Computed values

Compound	System	Method	Remark	Result
low quartz (SiO₂)	vacancy–hydrogen defect pair (V_Si–Hᵢ), lowest-energy configuration for each charge state	HSEsol	depends on the cell's size; not checked against measurements	transition level above valence band (0/-1) 3.45 eV; pressure coefficient of the transition level's height above the valence band (0/-1) -256 meV/GPa; pressure coefficient of the transition level's depth below the conduction band (0/-1) 360 meV/GPa
4H-SiC	scandium–vacancy defect pair (Sc_Si–V_Si), Si_k–Si_k site pair, M(q = -1) = 2 μ_B, M(q = -2) = 3 μ_B, with the q = -2 state metastable	r2SCAN	the same atoms are lower as another defect; the spin is unsure; the pair isn't bound at some charges; this method missed its lab check	transition level above valence band (-1/-2) 1.46 eV; transition level below conduction band (-1/-2) 1.15 eV